DFT results

Calculations on a two-dimensional crystal of Sb₂Se₃ (180°-twisted bilayer with Se directly above non-interfacial Se) with revPBE+D3(BJ) yield an ionisation energy of 5.03 eV.
Calculations on Cu3RhN (Pm-3m) with GGA-PBE (remark: doubtful) yield a DOS near E_F (about ±0.4 eV) of 0.653 states/eV per atom and a degree of spin polarisation around E_F of -20.44 %.
Calculations on In₂AlScN₄ (P2/c, #13) (2/2 SL) with GGA-PBE yield a B_0 of 186 GPa.
Calculations on Ga₂InAsSb₂ (P3m1, #156) with PBE+D3 yield a V/N of 29.6 Å^3/atom.
With r²SCAN, we obtain for a two-dimensional crystal of ScSbSe₂Te (parallel bilayer, Te over a deeper Se site of the adjacent layer) (remark: doubtful: the smearing may have much effect on the result) an E_vac − E_CBM of 3.79 eV.
Calculations on a two-dimensional crystal of MoSSe (bilayer, 0° twist, S at the hollow site) with rev-vdW-DF2 yield an interlayer binding energy of the bilayer of 0.347 J m-2.
With HSE06@PBE, we obtain for a two-dimensional crystal of In₂SeS (two monolayers stacked with a 180° twist, selenium above indium) a calculated direct band gap of 1.891 eV.
Calculations on Mg₃AsP (P3m1, #156) (1/1 SL) with MACE-MPA-0 (machine-learned potential) yield a formation enthalpy of -0.60 eV per atom.
Calculations on a two-dimensional crystal of Bi₂MnTe₄ (parallel-stacked bilayer, Te on top of Te) with r2SCAN+rVV10 yield a magnetic moment of 0.71 μ_B/atom.
With SevenNet-0 (machine-learned potential), we obtain for Cu₂AgCo (I4/mmm, #139) (remark: not the ground state; doubtful: it relaxed to a cell whose proportions differ from the given one's by over 8%) a formation enthalpy of 0.27 eV per atom.
Calculations on a two-dimensional crystal of GaInSe₂ (two monolayers stacked with a 180° twist, selenium above gallium) with PBE+D3(BJ) yield a lattice constant a of 3.892 Å, a mean distance to the closest neighbouring atom of 2.571 Å, a thickness d from the bottommost to the topmost atom of 13.33 Å and a vertical separation of the two layer centers of 8.211 Å.
With rev-vdW-DF2, we obtain for ReTiS₂Se₂ (P3m1, #156) a DOS near E_F (about ±0.4 eV) of 0.668 states/eV per atom, a degree of spin polarisation around E_F of 5.76 % and a largest atomic spin magnetic moment of 0.199 Bohr magnetons.
With GGA-PBE, we obtain for NaAgAuAs (C2/m) (2 + 2 superlattice) a calculated energy gap of 0.00 eV.
With LDA, we obtain for a two-dimensional crystal of CdI₂ (bilayer, 0° twist, I over deeper-lying I) an E_vac − E_CBM of 4.00 eV.
Calculations on Ba₆PNBi₂ (P6̄m2, #187) (2/2 SL) with PBE+D4 yield a CBM effective mass of 0.31 m_e.
Calculations on Hg₂CdZnS₂Te₂ (P3m1, #156) (1/1 SL) with Stillinger-Weber (force field) yield a G_Hill of 21.17 GPa, a VRH-averaged elastic modulus E of 56.32 GPa, an elastic stiffness constant C11 of 81.89 GPa, an elastic stiffness constant C12 of 42.30 GPa, an elastic stiffness constant C13 of 39.17 GPa and an elastic stiffness constant C33 of 93.08 GPa.
With r2SCAN+D3(BJ)+SOC, we obtain for a two-dimensional crystal of PtS₂ (bilayer, 0° twist, S over deeper-lying S) an interlayer binding energy of the bilayer of 0.387 J m-2.
With AM05, we obtain for SnZrS₃Te (P1, #1) (3/3 SL) a calculated energy gap of 1.34 eV.
Calculations on TiHfO₄ (Pmma, #51) (2/2 SL) with GGA-PBE yield a calculated energy gap of 2.05 eV. Experiment gives TiHfO4 (orthorhombic, Pbcn) an optical gap of 3.42 eV (film, annealed, indirect allowed transition, XPS Hf:Ti 0.38:0.62, optical absorption).
With PBE+D2, we obtain for a two-dimensional crystal of NbS₂ (bilayer, 0° twist, S over deeper-lying S) a work function φ of 5.38 eV.
Calculations on ZnAgMn₆N₂ (P4/mmm, #123) with r²SCAN yield a DOS near E_F (about ±0.4 eV) of 0.343 states/eV per atom, a degree of spin polarisation around E_F of -20.16 % and a largest atomic spin magnetic moment of 3.149 Bohr magnetons.
With LDA+SOC, we obtain for a sheet of BSb (two layers, parallel, Sb over B) an interlayer binding energy of the bilayer of 0.469 J m-2.
Calculations on a two-dimensional crystal of MoSe₂ with LDA yield a calculated energy gap of 1.62 eV.
With GGA-PBEsol, we obtain for AlInAs₂ (Pmc2₁, #26) a calculated density of 4.785 g/cm³, a mean distance to the closest neighbouring atom of 2.497 Å, a lattice constant a of 4.142 Å, a b of 7.171 Å, a unit-cell edge length c of 6.815 Å and an average distance d_avg from Al to the 4 nearest atoms of 2.466 Å.